DFT results

When an indium-vacancy complex in Si-I (charge 0, spin 1/2, about C2h symmetry, nucleus: Si with 4 Si at 2.36 to 2.38 Å, 3.93 Å from the atom with the most spin, mean of 2 alike) is calculated with DD-PBE0 on HSE06 geometries (remark: sensitive to the k-mesh), the ∫(ρ↑ − ρ↓) dV over the atom's Voronoi cell is 0.014 electrons.